1. amorphous HfO2 with 6.7 OH per nm², band of the symmetric Hf-O stretch of OH bonded to two Hf (2 modes per cell) at the reacting site after the step O-H* + HfCl4 → O-HfCl3* + HCl, 1.2 nm² cell: DFT (PBEsol) (remark: not checked against measurements; one small patch, and a learned potential made the glass; the product may have lower forms; less sure, as it couples to atoms that were held) out-of-plane IR intensity per cell 2.3 km/mol
2. tantalum monoarsenide [I4$_{1}$md, tetragonal], suspended (001)-oriented film, 2.93 nm in thickness,, at 300 K, transport along the less conducting in-plane <100> axis, 20 atomic planes, top and bottom surfaces differ, upper one terminated by Ta: PBEsol on rescaled r2SCAN geometries (remark: not checked against measurements) G$_{ball}$/W (ΔE$_{F}$ = -0.2 eV) 12.2 G₀/nm, G$_{ball}$/W (ΔE$_{F}$ = -0.1 eV) 11.1 G₀/nm, G$_{ball}$/W (ΔE$_{F}$ = +0.1 eV) 6.07 G₀/nm, G$_{ball}$/W (ΔE$_{F}$ = +0.2 eV) 5.21 G₀/nm
3. WSi2 [I4/mmm], Fe on Si's site, rich limits set by the pure elements or spontaneous vacancies, ignoring other compounds: PBEsol on r2SCAN geometries (remark: not checked against measurements; may not be converged with the cell's size) solution energy of Fe under W-rich conditions, relative to bulk Fe 1.30 eV, solution energy of Fe under Si-rich conditions, relative to bulk Fe 1.97 eV
4. Ga$_{2}$O$_{3}$ with an amorphous structure, Ga atom (bonded to 4 O; 3.45 Å from the defect) at an O vacancy holding two H (charge +2; as one H on metal and a hydroxyl; the missing O was bonded to 3 Ga; nearest metals Ga at 1.7 Å, Ga at 2.1 Å, Ga at 2.9 Å, Ga at 3.3 Å and Ga at 3.4 Å): HSE06 on r2SCAN geometries (remark: such values missed their lab check; a learned potential made the glass; the sign means little, as η is near 1) gallium-71 quadrupolar coupling C_Q -20.4 MHz
5. interstitial-type O defect near the boundary of non-crystalline HfO$_{2}$ on non-crystalline InGaZn$_{4}$O$_{7}$, 0.1 Å from interface 2 in a-HfO$_{2}$, bonded to 1 O for q = +2 and to 2 Hf + 1 In for q = -2: TASK (remark: one site in one model; the defect moves or rebonds away from this site; not converged with the cell's size; its depth differs with its charge; the same calculation in HSE06 missed its lab check) U_eff = E(q+1) + E(q−1) − 2E(q) at q = -1 -1.30 eV
6. hafnium zirconate [Pc, monoclinic], $\mathrm{Sr_{Hf}}$–$\mathrm{V_{O}}$ center, polar orthorhombic phase, Hf and Zr in alternate (001) planes, charge -1, spin 1/2, on the O site with 2 Hf and 1 Zr at a mean 2.11 Å, about C1 symmetry, nucleus: Sr with 7 O at 2.33 to 2.89 Å, part of the defect, 3.67 Å from the atom with the most spin: DD-PBE0 on HSE06 geometries (remark: the sign means little, as η is near 1) electric quadrupole coupling constant of strontium-87 68.7 MHz
7. h-boron nitride [P6$_{3}$/mmc, hexagonal], $\mathrm{O_{N}}$–$\mathrm{O_{N}}$ center, at the measured lattice, charge -1, spin 1/2, about C1 symmetry, nucleus: B with 1 O at 1.41 Å, 1 N at 1.58 Å and 1 B at 1.63 Å, with the most spin: DD-PBE0 on HSE06 geometries isotropic hyperfine parameter a for ¹¹B 18.8 MHz, axial part b of the boron-11 hyperfine tensor (where A∥ = a + 2b) 21.3 MHz, spin-up minus spin-down electron count in the atom's Voronoi cell 0.301 electrons
8. β-trisilicon tetranitride [P6$_{3}$/m, hexagonal], $\mathrm{C_{Si}}$–$\mathrm{Hf_{Si}}$ center, N↑ − N↓ equivalent to 0 μB at q = 0 and 1 μB at q = -1: r2SCAN meta-GGA configuration-coordinate difference ΔQ between the q = 0 and q = -1 equilibrium geometries 1.68 amu^½ Å, maximum atomic displacement between charge states 0 and -1 0.15 Å
9. amorphous 5:1:6 indium-gallium-zinc oxide, O atom (neighbours Zn at 1.98 Å (which has 3 O), Zn at 1.99 Å (4 O), Zn at 2.02 Å (4 O), In at 2.30 Å (6 O); 2.33 Å from the defect) at an O vacancy holding one H (charge +1; as H on metal; the missing O was bonded to 4 Zn; nearest metals Zn at 1.9 Å, Zn at 1.9 Å, Zn at 1.9 Å, Zn at 2.2 Å and Ga at 3.4 Å): r2SCAN meta-GGA (remark: not checked against measurements; a learned potential made the glass; without the cell's charged background, about 0.2 eV higher per unit of positive charge; with the core hole its sign may differ) initial-state O 1s core-level binding energy shift relative to the O average in the defect-free film 0.50 eV, initial-state contribution to the O 1s binding energy shift, referenced to the same atom with no defect present 0.63 eV
10. freestanding Hf$_{0.5}$Zr$_{0.5}$O$_{2}$ membrane with (100) faces and 6 cation layers, derived from the polar oIII polymorph (Pca2_1), polarization along c, layer-ordered Hf/Zr, 1×2 surface cell, clean faces, 1 Ba on Hf sites and 1 O vacancy per 51 Å², dopants in the second cation layer on the side whose vacuum level was lower in the undoped film: PBEsol on r2SCAN+rVV10 geometries (remark: not checked against measurements; includes a lasting rearrangement of the host) dopant solution energy per Ba atom, rock-salt BaO consumed and monoclinic HfO$_{2}$ released 0.509 eV per Ba, vacuum-level step of the doped film minus that of the undoped film (each as the originally higher-level face minus the other) 0.33 eV
11. Al$_{7}$InN$_{8}$ [Cm, monoclinic], $\mathrm{Sr_{Al}}$ center, chemically ordered alloy, 2a site, 4 N neighbors, mean bond length 1.91 Å: DD-RSH-CAM (remark: a charge may not be stable; this method missed its lab check on levels) free-to-bound emission linewidth at 300 K (electron capture in charge state 0) 0.58 eV
12. uncoated AlN(10$\bar{1}$0) substrate, ordered monolayer of the phosphonic acid C12H27O3P (R-PO(OH)2 → RPO3H* + H*, R = dodecyl, H* on a surface anion): r2SCAN+rVV10 on rev-vdW-DF2 geometries (remark: this kind of calculation missed its lab check; at one density or more, protons moved, so the layer isn't quite the equation's product; at one density or more, the molecules pull a cation off the surface, and may etch it) packing density with the lowest energy per molecule among 2.59, 3.24 and 4.32 3.24 molecules/nm²
13. reaction H$_{2}$O$_{2}$ + Si(OH)$_{3}$(Ge(GeH$_{3}$)$_{3}$) → H$_{2}$O + Si(OH)$_{3}$(OGe(GeH$_{3}$)$_{3}$) in aqueous solution, un-ionized molecules at 1 M in pure water, without explicit solvation: ωB97M-V/SMD//B3LYP-D4 (remark: checked against only a few measurements) reaction free energy at 25 °C -451.0 kJ/mol, electronic energy of reaction -466.8 kJ/mol
14. α-cristobalite SiO$_{2}$(101) with 4.9 Q³ silanols/nm², C atom (in C8H19HfN2O2; bonded to 3 H and N; one of 2 alike) of the adsorbed product of the step O-Hf(NEtMe)3* + AcOH → O-Hf(NEtMe)2(OAc)* + HNEtMe (earlier: Hf(NEtMe)4 binds at O-H and loses NEtMe as HNEtMe), surface coverage 0.61 nm⁻²: PBEsol ΔSCF on r2SCAN+rVV10 geometries (remark: not checked against measurements; the product may have lower forms) C 1s binding-energy shift relative to gas-phase Hf(NEtMe)4 (C bonded to 3 H and N), averaged over 4 atoms of this kind -0.23 eV
15. CH$_{3}$CH$_{2}$CH$_{3}$/Ir(100): detailed balance with unit sticking on rev-vdW-DF2 (remark: this method missed its lab check on binding energies) common logarithm of the desorption rate coefficient k$_{des}$ in s⁻¹ at 200 °C 10.6, common logarithm of the desorption rate coefficient k$_{des}$ in s⁻¹ at 300 °C 11.4, common logarithm of the desorption rate coefficient k$_{des}$ in s⁻¹ at 400 °C 11.9
16. periclase (magnesium monoxide), Fe interstitial migration, path: the lowest for long-range travel, charge 0: DFT (PBEsol) (remark: a rival form or path lies close; the supercell may bias an open shell's anisotropy; not checked against measurements) lowest slope of migration energy vs. tensile biaxial strain in the (001) plane among hop orientations -3 meV/%, maximum ∂E$_{m}$/∂ε$_{biax}$ over orientations, (001) plane, tensile strain positive 31 meV/%, lower limit over orientations of the slope of hopping barrier versus tensile strain, uniaxial loading along [110] -17 meV/%, (∂E$_{m}$/∂ε)_max over orientations, uniaxial stress along [110], tension positive 15 meV/%
17. wurtzite Zn0.67Mg0.33O with Sc on 8.33% of the cation sites and compensating vacancies on 4.17% of the cation sites, stress-free, one quasi-random Zn26Mg16Sc4O48 cell, single domain: DFT-LDA (remark: the same calculation in r2SCAN+rVV10 missed its lab check; uncertain, as one strain is very soft; functionals disagree widely) d$_{33}$ 78.7 pm/V
18. hafnium(III) nitride [Fm$\bar{3}$m, cubic], $\mathrm{Nb_{Hf}}$ center: PBEsol on r2SCAN geometries (remark: not checked against measurements) solution energy of Nb relative to bulk Nb and bulk Hf 1.27 eV
19. the aqueous cleavage of the Sc-O bond of ScF2(H2O)-OSc(OH)2(H2O) (a cluster model of Sc2O3) by F⁻, 3 further explicit waters, etchant at 1 mol/L, a path on which the metal first binds the new group: B3LYP-D4/C-PCM (remark: this method missed its lab check; the metal has fewer neighbors than in many solids, so may react far more easily than its film; the metal may hold too few waters; ωB97M-V's barriers on metals are below measured ones; forms with a further bridge, which can be much lower, were left out) Gibbs free energy at 25 °C of the upper point relative to the lower point (points taken from the ωB97M-V barrier) 38.7 kJ/mol
20. otherwise H-covered 3C-SiC(001)-2×1, reaction H(g) + NH2* → NH* + H2(g) (abstraction by a radical) at a surface Si atom, a neighbouring Si bears H, 1.52 nm² cell: RPBE//r2SCAN+rVV10 (remark: not checked against measurements) net reaction energy including product desorption, from separated reactants to separated products -0.35 eV, pre-desorption reaction energy, from separated reactants to adsorbed products -0.34 eV, desorption energy of the gas-phase product -0.01 eV
21. oxygen vacancy near the interface of germanium (001) with GeO$_{2}$, 1.9 Å into the amorphous GeO2 from interface 1, total charge 0, reaction: Ge-Ge + HF → Ge-F + H-Ge: HSE06 hybrid DFT (remark: one path at one site in one model; not checked against measurements) forward reaction barrier 1.88 eV
22. amorphous In-Ga-Zn oxide (In:Ga:Zn = 4:1:1), O atom (bonded to 4 In and 1 Zn at 2.08 to 2.53 Å), defect-free, quenched sample 5: LAK on r2SCAN geometries (remark: such values missed their lab check; a learned potential made the glass) electric quadrupole coupling constant C_Q of the O-17 nucleus -0.95 MHz
23. a single Re adatom on Si(111), with one Cl on each top Si atom: DFT (PBEsol) (remark: the same calculation in r2SCAN+rVV10 missed its lab check on barriers; it has partly or wholly broken a bond of the surface) activation energy for adatom hopping along the easiest direction 1.306 eV
24. Al2O3 on Si(001), O atom (bonded to 3 Al at 1.77 to 1.94 Å; 5.1 Å from the defect's centre; 2.7 Å into the amorphous Al2O3 from the interface) at an O vacancy (charge 0; 4.3 Å into the amorphous Al2O3 from the interface) in a stack: PBEsol ΔSCF on HSE06 geometries (remark: atoms' shifts narrowly missed their lab check; one small model of the interface) ΔE$_{B}$(O 1s) referenced to the average line position inside the a-Al$_{2}$O$_{3}$ layer without the defect -0.38 eV, initial-state contribution to the O 1s core-level shift relative to the mean line position inside defect-free amorphous Al$_{2}$O$_{3}$ -0.21 eV, ΔBE(O 1s), final-state component, w.r.t. avg. BE inside defect-free a-Al$_{2}$O$_{3}$ -0.17 eV